DFT results

[r2SCAN+rVV10] bare α-quartz SiO2(0001), closed by siloxane bridges, reaction SiMe3(NMe2) → SiMe3* + NMe2* (dissociative adsorption), surface supercell of 1.44 nm² (remark: not checked against measurements; may be largely strain): reaction energy (from the separated reactants to the product) = 2.91 eV
[scalar-relativistic Hartree-Fock] isolated system of two neutral gold atoms, different orbitals for different spins, lowest state found (remark: unlike r2SCAN's): net number of unpaired spins (1.3 Å apart) = 4
[ωB97M-V//PBE0-D3(BJ)] gas-phase reaction Ti(NMe2)3(OiPr) → Ti(NMe2)3(OH) + propene (remark: not checked against measurements): activation enthalpy at 298 K (one step) = 263.8 kJ/mol, Gibbs energy of activation at 298 K and 1 bar (one step) = 263 kJ/mol, Gibbs energy of activation at 500 K and 1 bar (one step) = 263 kJ/mol, Gibbs energy of activation at 700 K and 1 bar (one step) = 262 kJ/mol
[harmonic transition-state theory on rev-vdW-DF2] SiClF* dissociation to SiCl* + F* on the NiSi(111) surface exposing both Ni and Si (remark: this method missed its lab check on barriers; the surface itself rearranges): log10 of the forward rate constant in s⁻¹ (200 °C) = 7.6, log10 of the forward rate constant in s⁻¹ (300 °C) = 8.4, log10 of the forward rate constant in s⁻¹ (400 °C) = 9.0, log10 of the backward rate constant in s⁻¹ (300 °C, per site at unit coverages) = 1.9
[r2SCAN+rVV10] W(110) (clean surface), bis(diethylamino)silane adsorbed on a full inhibitor layer of aniline (bound by aniline → C6H6N* + ½ H2; 2.0 per nm²), supercell area of 1.48 nm²: shortest distance from the molecule's H to the surface's W = 1.83 Å, shortest distance from the molecule's Si to the surface's W = 2.60 Å, height of the precursor's Si above the undisturbed layer's top heavy atom = -0.1 Å, net Bader charge of the adsorbed molecule = -0.63 e
[transition-state theory on optB88-vdW//r2SCAN+rVV10] model native oxide of W: a-WO3, 4.1 OH nm⁻², MoCl5 adsorbed on a full inhibitor layer of (dimethylamino)trimethylsilane (bound by SiMe3(NMe2) + H* → SiC3H9* + C2H7N; 2.7 per nm²), less one molecule per cell,, supercell area of 1.46 nm² (remark: not checked against measurements; one patch of a glass that a learned potential made; with estimated vibrations): Arrhenius activation energy of molecular desorption (400 °C) = 0.89 eV, log10 of the rate constant of molecular desorption in s⁻¹ (250 °C) = 8.7, log10 of the rate constant of molecular desorption in s⁻¹ (400 °C) = 10.6, log10 of the rate constant of molecular desorption in s⁻¹ (550 °C) = 11.8
[rev-vdW-DF2] dissociation of adsorbed Hf(N(CH3)2)(NH3) into adsorbed Hf(NH3) and adsorbed N(CH3)2 on Hf/N-terminated HfN(100) (remark: this method missed its lab check; the program warned about an electronic state): activation barrier from the adsorbed reactant = 1.34 eV
[PBEsol on r2SCAN+rVV10 geometries] rutile-phase TiO2 containing 2 Al in place of Ti and 1 vacant O site per 16 formula units, film orientation: (100), biaxial strain: +2%, space group: P1, configuration: lowest in energy found, axes: ideal rutile cell (remark: not checked against measurements; the rutile cell can't hold a distortion that may lower it): mean Born effective charge of O along a = -2.65 e, mean Born effective charge of O along b = -2.80 e, mean Born effective charge of O along c = -3.32 e
[DFT-PBEsol] clean Si(100)-p(2×2) with buckled dimers, band of the rock of CH3 bonded to N (mixed with the rock of CH3 bonded to C; rock of CH2 bonded to C and N; the higher in wavenumber of 2 such; 3 modes per cell) at the reacting site after the step Hf(NEtMe)4 → Hf(NEtMe)3* + NEtMe*, simulation cell of 1.2 nm² (remark: not checked against measurements; the product may have lower forms; rough, from few k-points): infrared intensity (per cell, summed over both in-plane directions) = 42 km/mol
[DFT-r2SCAN] Ni solute at the Σ5(310)[001] STGB in fcc Ag, Ag-site substitution in the boundary plane, coverage one solute per 1.07 nm² (remark: this method missed its lab check): segregation energy from a substitutional site in bulk Ag (negative if bound) = -0.05 eV
[rev-vdW-DF2] SiBrN(CH3)2 bound to the silicon-terminated (10-11) face of hexagonal-phase MoSi2: net Bader charge on the adsorbate = -0.44 e, work function change on adsorption (one adsorbate per 1.07 nm²) = -0.62 eV, highest harmonic wavenumber of the adsorbate = 3030 cm-1
[B2GP-PLYP-D3(BJ)//ωB97X-D3(BJ)] gaseous SnMe(NMe2), name: (dimethylamido)(methyl)tin (remark: not checked against measurements): vertical ionization energy = 7.97 eV, adiabatic ionization energy = 7.52 eV, vertical electron affinity = 0.16 eV, adiabatic electron affinity = 0.38 eV, anion vertical detachment energy = 0.63 eV
[transition-state theory on rev-vdW-DF2//r2SCAN+rVV10 (no better than guessing on published processes)] bare Cu(111) versus amorphous SiO2 with 4.1 OH per nm², initial uptake of HfCl4 after the inhibitor tris(dimethylamino)(methyl)silane (100 Pa; a full layer wherever it stays), precursor at 10 Pa (remark: this method missed its lab check on sticking probabilities; first steps on ideal surfaces, not a film's selectivity; one patch of a glass that a learned potential made; the limits are for a further step that takes 1 s or no time; the slab has a lower form; this approach missed its lab check on selectivity; uptake on SiO2 may be too high): lower limit of log10 of the uptake rate on Cu(111) over that on SiO2 (150 °C) = -2.8, lower limit of log10 of the uptake rate on Cu(111) over that on SiO2 (250 °C) = -4.5, lower limit of log10 of the uptake rate on Cu(111) over that on SiO2 (350 °C) = -5.7, upper limit of log10 of the uptake rate on Cu(111) over that on SiO2 (150 °C) = 6.0, upper limit of log10 of the uptake rate on Cu(111) over that on SiO2 (250 °C) = 5.6, upper limit of log10 of the uptake rate on Cu(111) over that on SiO2 (350 °C) = 5.3
[ωB97M-V//ωB97X-D3(BJ)] the gas-phase dissociation YCl2(SMe) → YCl2 + SMe (remark: not checked against measurements): bond dissociation energy at 0 K = 3.77 eV
[PBEsol on HSE06 geometries] GaP biaxially strained to match the underlying Si(001) substrate, model's 16 P atoms bonded to three Ga and one Si in the GaP in a stack (remark: atoms' shifts narrowly missed their lab check; one small model of the interface): mean initial-state P 2p binding-energy shift (relative to the mean line inside the GaP) = 0.13 eV, lowest initial-state P 2p binding-energy shift (relative to the mean line inside the GaP) = 0.12 eV, highest initial-state P 2p binding-energy shift (relative to the mean line inside the GaP) = 0.15 eV
[r2SCAN+rVV10 on r2SCAN geometries] amorphous Ta2O5 with one added Cu atom, +1 charge state, average over supercells (remark: not checked against measurements; a learned potential made the glass): barrier to migrate 10 Å from its lowest site = 0.93 eV
[RPBE on rescaled r2SCAN geometries] Al2Cu in I4/mcm, no. 140, free-standing 0.57 nm thick (110) film, 5-atomic-layer slab with two Al-terminated surfaces, each cleaved 1.35 Å above the underlying Al layer (remark: this method missed its lab check on elements' work functions): work function = 4.28 eV
[rev-vdW-DF2//r2SCAN+rVV10] Ir(111) whose terrace holds 8.8 F atoms per nm², etch step *IrF4 + *F → IrF5(g) (the Ir is an adatom, and takes F from the terrace), cell area 1.02 nm² (remark: not checked against measurements; its electronic state is in doubt; the initial surface has a lower form): reaction energy (to the adsorbed products, before desorption) = 0.35 eV
[HSE06 on r2SCAN geometries] amorphous 2:1:3 indium-gallium-zinc oxide, O atom (bonded to 2 In and 1 Ga; 3.51 Å from the defect) at an O vacancy holding one H (charge -1; as H on metal; the missing O was bonded to 1 In, 2 Ga and 1 Zn; nearest metals Ga at 1.3 Å, In at 1.7 Å, Zn at 2.7 Å, Ga at 3.1 Å and Zn at 3.3 Å) (remark: such values missed their lab check; a learned potential made the glass; metals trap two of the electrons, and in HSE06 such forms are almost never as stable as charge +1): quadrupole coupling C_Q of ¹⁷O = 4.60 MHz
[DFT-r2SCAN] C in Fd-3m, in shear on (001) along [100], other stresses relaxed (remark: past the first instability in r2SCAN; on a coarse k-mesh that may miss the band edges): band gap (at r2SCAN's highest stress) = 0.00 eV
[DFT-r2SCAN] wurtzite AlN in P63mc, Li on Al's site next to O on N's site, in its lowest form at each charge (remark: the spin is unsure; not checked against measurements): relaxation volume (charge +1, Fermi level at the valence band top) = 2.3 Å³, relaxation volume (charge +1, Fermi level at the conduction band bottom) = 9.0 Å³, slope of the formation energy with tensile biaxial strain in the (001) plane (charge +1, Fermi level at the valence band top) = 14 meV/%, slope of the formation energy with tensile strain under uniaxial stress along [100] (charge +1, Fermi level at the valence band top, minimum over orientations) = -13 meV/%, slope of the formation energy with tensile strain under uniaxial stress along [100] (charge +1, Fermi level at the valence band top, maximum over orientations) = 41 meV/%
[ωB97M-V//ωB97X-D3(BJ)] gas-phase electron–SiOClBr collision process yielding the SiOCl⁺ fragment ion, a neutral Br atom and 2 free electrons (remark: not checked against measurements): thermochemical threshold energy at 0 K = 12.82 eV
[ωB97X-D3(BJ)] gaseous Cu(CO)2, name: dicarbonylcopper: Cu-C distance (center to ligand) = 1.819 Å, C-Cu-C angle = 180 degrees
[r2SCAN-D4//ωB97X-D3(BJ)] reactant complex of the gas-phase reaction Hf(N(CH3)2)3Cp + cyclo[NHSiH2NHSiH2] → Hf(cyclo[NSiH2NHSiH2])(N(CH3)2)2Cp + HN(CH3)2, singlet; second reactant: a molecular model of a silazane ring of two Si; surface modeled: silicon nitride (remark: not checked against measurements; a structure keeps a stray imaginary mode): enthalpy at 298 K relative to the separated reactants = -39.4 kJ/mol